Computed values

crystal & symmetry & case & functional & remark & result & measured \\
\hline
tetragonal Pt3Al & P4/mbm, no. 127 & Li-for-Al substitution, sublattice concentration 1/8 & DFT-HSE06 & doubtful & substitution energy 1.70 eV & - \\
lutetium dodecaboride & Fm-3m, no. 225 & (001) slab, film thickness 11.1 Å & r2SCAN+rVV10 & - & work function 5.53 eV & LuB12 (phase not stated): work function = 4.3 eV (compact sample, effective value at 1900 K, thermionic emission) \\
YNbSe4 & C2/c, no. 15 & - & MACE-MPA-0 (machine-learned potential) & - & formation energy -1.06 eV per atom & - \\
TaNiSi & F-43m, no. 216 & - & DFT-r2SCAN & - & lattice constant a 5.630 Å; density 9.965 g/cm³; mean distance to the nearest neighbour 2.438 Å; mean distance from Ni to its 8 nearest neighbours 2.438 Å & - \\
Ta2Nb & P-3m1, no. 164 & (10-10) slab, film thickness 16.1 Å & DFT-HSE06 & - & work function 3.82 eV & - \\
Al7P4As3 & R3, no. 146 & Si-for-P substitution (site 2 of 2), sublattice concentration 1/12 & DFT-PBEsol & - & substitution energy 2.53 eV & - \\
InGaAlSb3 & Amm2, no. 38 & (110) slab, film thickness 8.2 Å & DFT-r2SCAN & doubtful: the cells may differ in a second way, such as a distortion that only some of them made, so their differences needn't come from the stated change & work function 4.43 eV & - \\
Sr2Pd5P2 & P4/mmm, no. 123 & neutral B at an interstitial site, 36 atoms/cell & DFT-r2SCAN & - & density of states within about 0.4 eV of the Fermi level 0.305 states/eV per atom & - \\
Nb2Pt9Au & P4/mmm, no. 123 & neutral Nb vacancy, 24-atom host supercell, chemical potentials taken from the elemental phases & r2SCAN+SOC & doubtful: it includes the strain energy of another functional's geometry & formation energy 3.53 eV & - \\
MgPt2Ga & P63/mmc & - & DFT-r2SCAN & - & density of states within about 0.4 eV of the Fermi level 0.368 states/eV per atom & - \\
RuRh2 & I4/mmm, no. 139 & (001) slab, film thickness 5.7 Å & MS-PBEl & - & work function 4.61 eV & - \\
Ta4Rh & I4/m & (110) surface, 10.1 Å film & DFT-r2SCAN & - & work function 4.03 eV & - \\